{"compound": "FeLa2ScO6", "space_group": "R-3", "method": "PBE+U", "remark": "not the ground state", "hole effective mass (harmonic mean over directions) [m₀]": 1.051, "largest atomic spin magnetic moment [μ_B]": 4.104}
{"compound": "Ga3AlIn8P12", "space_group": "P1", "method": "PBE+D4", "hole effective mass (harmonic mean over directions) [m₀]": 0.168}
{"compound": "SnPb2S2Se", "space_group": "P3m1", "method": "PBE", "remark": "doubtful: the gap is so narrow that the bands may be inverted", "hole effective mass (harmonic mean over directions) [m₀]": 0.110}
{"compound": "ordered InTe0.5Se0.5", "space_group": "R3m", "system": "2D slab, number of layers: 2", "method": "PBE+D4", "hole effective mass (harmonic mean over directions) [m₀]": 1.553}